## aqueous-phase [Zn(SO₄)(OH)(H₂O)₄]−, octahedral, singlet, ligand bound by 1 sulfuryl O; ligand, in any protonation state: sulfate
B3LYP-D4/C-PCM with 12 explicit outer waters results
mean bond length from Zn to the ligand's sulfuryl O: 2.130 Å
mean bond length from Zn to hydroxide: 2.010 Å
mean bond length from Zn to water: 2.187 Å
number of hydrogen bonds donated to the outer waters: 5
number of hydrogen bonds accepted from the outer waters: 9